First-principles data

We ran DFT-HSE06 on AgHTe (P21/m, #11) (remark: doubtful: it relaxed to a cell whose proportions differ from the given one's by over 8%) and found that its E_f is 0.0 eV atom⁻¹.
When LaClBrI (R3m, #160) is calculated with PET-MAD-S 1.6+D3(BJ) (machine-learned potential), the E_f is -2.3 eV atom⁻¹.
We ran revTPSS on Mg4Cd2Te5Se (P1, #1) (remark: doubtful: it includes the strain energy of another functional's geometry) and found that its E_f is -0.8 eV atom⁻¹.
When Cd7HgS8 (P3m1, #156) is calculated with TM (remark: doubtful: it includes the strain energy of another functional's geometry), the E_f is -0.5 eV atom⁻¹.
We ran DFT (LDA) on GaAlAs2 (P21/m, #11) and found that its E_f is -0.2 eV atom⁻¹.
We ran DFT-PBEsol on MnP-type ZrTe (Pnma) and found that its E_f is -1.0 eV atom⁻¹.
We ran PET-OMat-S (machine-learned potential) on ZrSnS4 (I-4, #82) and found that its E_f is -0.8 eV atom⁻¹.
When Sc4In2C (I4/mmm, #139) is calculated with DFT-PBEsol, the E_f is -0.5 eV atom⁻¹.
We ran MACE-MPA-0 (machine-learned potential) on AuCd (Pnma, #62) and found that its E_f is -0.2 eV atom⁻¹. When AuCd (phase not stated) is measured, the formation enthalpy is -9.28 kcal/mol (298.15 K).
We ran DFT (LDA) on LiAuAl2S4 (I-4) (remark: doubtful: it includes the strain energy of another functional's geometry) and found that its E_f is -1.0 eV atom⁻¹.
When Ta4SbC2As (P-6m2, #187) is calculated with DFT-PBEsol, the E_f is -0.5 eV atom⁻¹.
When wurtzite HgS is calculated with DFT-r2SCAN, the E_f is -0.2 eV atom⁻¹. In the lab, HgS (phase not stated) shows a formation enthalpy of -58.2 kJ/mol (298 K).
When SrLaCu2P2 (P-3m1, #164) is calculated with SOGGA, the E_f is -0.9 eV atom⁻¹.
We ran DFT (LDA) on Co2SnGe2 (P-3m1) and found that its E_f is 0.0 eV atom⁻¹.
When ScBi5Ga2O2 (I4/mmm, #139) is calculated with MACE-MPA-0 (machine-learned potential), the E_f is -0.4 eV atom⁻¹.
When ilmenite CoVO3 (R-3, #148) is calculated with DFT-PBEsol (remark: doubtful), the E_f is -1.8 eV atom⁻¹.